1. 27R-SiC, +4.5% [0001] uniaxial strain: DFT (PBEsol) ⟨ε_⊥⟩ -0.341 %
2. trigonal In3As2Sb in #156, +0.75% [11-20] uniaxial strain: DFT (PBEsol) ⟨ε_⊥⟩ -0.249 %